First-principles data

Crystal	Case	Theory	Remark	Transition level above valence band of amorphous Si4O5N2 (+2/0) [eV]	Transition level below conduction band of amorphous Si4O5N2 (+2/0) [eV]	Transition level above valence band of Si (+1/0) [eV]	Transition level below conduction band of Si (+1/0) [eV]	Transition level above valence band of amorphous Si4O5N2 (+1/0) [eV]	Transition level below conduction band of amorphous Si4O5N2 (+1/0) [eV]
an O vacancy near the interface of Si4O5N2 on Si(001)	4.3 Å into the amorphous Si4O5N2 from interface 1, at a site bonded to 2 Si	DFT-HSE06	one site in one model; one charge is only metastable; this method missed its lab check	1.20	4.81	-2.22	3.34	0.14	5.86